Formula  Space group  Method  Result
La₃Mn₂Si₂H₄  No. 139  r2SCAN  crystallographic density D_x 5.27 g cm⁻³; energy relative to competing phases 4 meV/atom; cohesion energy 4.07 eV per atom; total DOS at the Fermi energy 0.30 per eV per atom
Cs12Cr5O16F7  R3  r²SCAN+U  crystallographic density D_x 3.96 g cm⁻³; energy relative to competing phases 39 meV/atom